DFT results

the (100) Ga2Al3AsSb4 surface (space group Imm2, orthorhombic) (6.5 Å slab) was studied in PET-OMAD-S (machine-learned potential), where its surface energy per unit area equals 0.60 J/m².
Within PET-OMat-S (machine-learned potential), the (001) MnP-type nickel monosilicide surface (space group Pnma, orthorhombic) (11.2 Å slab) is found to have a surface energy per unit area of 1.81 J/m².
The (010) surface of PtPdSi2 (space group Pmc21) (12.0 Å film) was studied in DFT-r2SCAN (remark: doubtful: it includes the strain energy of another functional's geometry), where its surface energy per unit area equals 2.09 J/m².
Within revPBE, the (101) Cs2SnBr2I4 surface (space group I4/mmm, tetragonal) (20.5 Å slab) (remark: doubtful: it includes the strain energy of another functional's geometry) is found to have a surface energy per unit area of 0.01 J/m².